formula; case; theory; remark; result
α-cristobalite SiO2(101) with 4.9 single silanols per nm²; etch step (*O)3SiF + HCl(g) + NH3(g) → (*O)2SiClF + *OH + NH3(g) (HCl breaking the Si-O back bond, with NH3 as the proton's relay), 1.63 nm² cell; RPBE//r²SCAN+rVV10; "not checked against measurements; a proton is already shared or passed in the adsorbed state"; energy of co-adsorption of both molecules prior to reaction (exothermic negative) -1.09 eV
a-Si3N4 surface model with 4.3 NH2 sites and 4.3 NH sites per nm²; etch step (*N)2(*NH)Si(NH2) + HF(g) + H2O(g) → (*N)(*NH)SiF(NH2) + *NH + H2O(g) (HF breaking the Si-N back bond (to *N), with H2O as the proton's relay), scission of the 1.81 Å bond at the Si with starting Si-N bonds of 1.71, 1.71, 1.81 and 1.85 Å, in-plane cell area 1.16 nm²; RPBE//r²SCAN+rVV10; "not checked against measurements; one patch of a glass that a learned potential made; one site of one small amorphous model; the surface is metastable, as it has a lower form"; "energy of co-adsorption of both molecules prior to reaction (exothermic negative) -1.02 eV; reaction energy E_rxn (separated reactants to separated products, best of the sites sampled) -1.76 eV"